DFT results

- F7 I1 Pb4 (space group Cmcm), neutral vacant lead site (11-fold site), 24-atom supercell: HSE06 (remark: doubtful: the cell's symmetry or starting geometry may have kept it from a lower structure) calculated widest gap near the Fermi level 2.357 eV, calculated gap between filled and empty levels 1.421 eV
- TiIrSi (space group Pnma), Sc substituting for Ti, 1 in 8: HSE06 (remark: doubtful: the cells may differ in a second way, such as a distortion that only some of them made, so their differences needn't come from the stated change) density of states within about 0.4 eV of the Fermi level 0.339 states/eV per atom
- Al2 Mo1 Ti3(10-10) slab (space group P-3m1), 3.9 Å thick: LDA calculated band gap 0.00 eV
- Ba5RhAu2 (space group Pbam), (100) surface, 9.0 Å film: HSE06 calculated band gap 0.00 eV
- Ca2Ni2OF11 (space group P1), far pair: MACE-MPA-0 (machine-learned potential) interaction energy of the pair (negative for attraction) 0.008 eV
- Rh1 Sb2 Sr6 (space group P-62m): HSE06 density of states within about 0.2 eV of the Fermi level 0.647 states/eV per atom
- In1 Pd8 Sn2(001) slab (space group Immm), 12.1 Å thick: PET-OMat-S (machine-learned potential) surface energy 1.24 J/m²
- Al1 Mo1 V6 (space group Pm-3), tin on the aluminum site, site fraction 1/4: BEEF-vdW density of states within about 0.4 eV of the Fermi level 1.113 states/eV per atom
- ordered PtGe0.5Sn0.5(100) slab (space group Pmmn), 6.0 Å thick: MS-B86bl density of states within about 0.2 eV of the Fermi level 0.375 states/eV per atom
- Sc2NiAl (space group Pmm2), neutral Ni vacancy, 32-atom cell: r2SCAN density of states within about 0.4 eV of the Fermi level 0.596 states/eV per atom
- C4 Ta1 Ti4 V3 (space group R3m), neutral vacant carbon site (next to 3 Ti and 3 V), 24 atoms per supercell, pure elements as reference: MS-PBEl (remark: doubtful: it includes the strain energy of another functional's geometry) formation energy 2.32 eV
- Ca4 Ge1 S5(100) slab (space group I4), 4.4 Å thick: HSE06 calculated band gap 2.02 eV
- I1 O1 Rb3(11-20) slab (space group P63/mmc), 11.6 Å thick: r2SCAN surface energy 0.14 J/m²
- Rh5 Si1 Zr1 (space group P4/mmm), neutral rhodium-on-silicon antisite, 28-atom supercell: HSE12 density of states within about 0.4 eV of the Fermi level 0.572 states/eV per atom
- LaMn2GeSi (space group I4mm): PBEsol+DMFT largest lasting moment of a d shell in the paramagnet 2.134 μB, largest instantaneous moment of a d shell 2.749 μB
- Sr3Pd2As3 (space group Cmcm): PBEsol formation energy -0.99 eV per atom
- Co1 Cu3 Y4 (space group Pmm2), manganese on the cobalt site, site fraction 1/4: PET-OMat-S (machine-learned potential) substitution energy 0.78 eV
- Co4 Nb1 Ni1 (space group F-43m), neutral niobium-on-cobalt antisite, 24 atoms per supercell, pure elements as reference: PBEsol formation energy 0.72 eV
- Cu2Sn2AsP2Sb (space group C2): PBEsol volume 23.2 Å³ per atom
- In1 Pt4, (100)-oriented film, t_film ≈ 9 Å, surface ∥ parent {310}_cubic: optB86b-vdW density of states within about 0.2 eV of the Fermi level 0.912 states/eV per atom
- Rb1 S2 Te1 (space group P1): PBEsol volume 32.1 Å³ per atom
- Ru5 Sc1 Zr4(110) slab (space group P4/mmm), 9.1 Å thick: r2SCAN mean distance to the nearest neighbour 2.718 Å, distance between the film's outermost nuclei 6.965 Å, shortest distance between two atoms 2.617 Å
- Au5 Sb3 (space group Pmm2): HSE03 (remark: doubtful) density of states within about 0.4 eV of the Fermi level 0.294 states/eV per atom
- VNi (space group P4/nmm), (110) surface, 10.4 Å film: PBEsol density of states within about 0.2 eV of the Fermi level 1.074 states/eV per atom
- Hf5 N5 Sc1 (space group P-1), oxygen on the nitrogen site (site 2 of 3), site fraction 1/15: MS1 density of states within about 0.4 eV of the Fermi level 0.319 states/eV per atom
- Co1 Ge4 Ni1 (space group Fmmm), neutral vacant nickel site, 24-atom supercell: SOGGA density of states within about 0.4 eV of the Fermi level 0.421 states/eV per atom
- Sr2ScPt4Zn3 (space group P-4m2), neutral Sc vacancy, 40-atom cell: HSE06 density of states within about 0.4 eV of the Fermi level 0.310 states/eV per atom
- Co2 Sb2 Sr1(101) slab (space group I4/mmm), 8.0 Å thick: MACE-MPA-0 (machine-learned potential) surface energy 0.76 J/m²
- Fe5Co (space group P-3m1), Zn substituting for Fe (site 2 of 5), 10% Zn: OFR2 spin polarisation near the Fermi level -61.13 %, net spin moment of the cell 26.74 μB, largest spin moment on one atom 2.656 μB
- Mo4 Nb1 (space group Fmmm): r2SCAN+SOC density of states within about 0.2 eV of the Fermi level 0.520 states/eV per atom
- Se1 Te2 Zn3 (space group Cc): PET-OMat-S (machine-learned potential) shear modulus (Hill average) 22.25 GPa, Young's modulus (Hill average) 57.61 GPa, Poisson's ratio (Hill average) 0.294, longitudinal speed of sound in a polycrystal 3.782 km/s, transverse speed of sound in a polycrystal 2.041 km/s, elastic Debye temperature 224.8 K
- Mg1 Rh4 Sr1 (space group F-43m): mBEEF density of states within about 0.4 eV of the Fermi level 0.964 states/eV per atom